DFT results

B3LYP+SOC predicts that Ag2CdSiSe4 in I-42m (+1% uniaxial strain along [001], other dimensions held) has a minimum optical phonon frequency ω<sub>min</sub> at the Γ point (imaginary modes negative) of 37.87 cm-1.
DFT (r2SCAN) gives InGa<sub>3</sub>Al<sub>4</sub>N<sub>8</sub> in P3m1, #156 a minimum optical phonon frequency ω<sub>min</sub> at the Γ point (imaginary modes negative) of 59.24 cm-1, an average lattice thermal conductivity at 300 K of 98.38 W/(m·K), a lattice contribution to the thermal conductivity normal to the c axis at 300 K of 126.6 W/(m·K), a c-axis lattice thermal conductivity at 300 K of 41.99 W/(m·K) and a mean phonon thermal conductivity κ<sub>ph</sub> at 300 K, excluding phonon-isotope scattering of 102.8 W/(m·K).